{"formula": "reaction Ru(PhEt)(chd)* → Ru(cyclo[CH2CHCHCHCHCH])(PhEt)* + H* on Ru(10-15) precovered with 11.8 H per nm²", "case": "1.69 nm² cell, PhEt: ethylbenzene, chd: 1,3-cyclohexadiene", "xc": "harmonic transition-state theory on optB88-vdW//rev-vdW-DF2", "remark": "the same calculation in rev-vdW-DF2 missed its lab check on clean surfaces' barriers; the barrier may be too low, as DFT didn't follow the whole path; any barrier to entering the layer is left out; may be too fast, as any rise to the separated fragments isn't counted", "decadic logarithm of the reactive sticking coefficient at 300 °C in the absence of blocking by the layer": 0.0}
{"formula": "reaction MoCp2Cl2* → Mo(cyclo[CCHCHCHCH])CpCl2* + H* on Mo(110) precovered with 3.4 C2H5 per nm²", "case": "surface cell area 1.75 nm²", "xc": "harmonic transition-state theory on optB88-vdW//rev-vdW-DF2", "remark": "the same calculation in rev-vdW-DF2 missed its lab check on clean surfaces' barriers; any barrier to entering the layer is left out; may be too fast, as any rise to the separated fragments isn't counted; further bonds break past the saddle", "decadic logarithm of the reactive sticking coefficient at 300 °C in the absence of blocking by the layer": 0.0}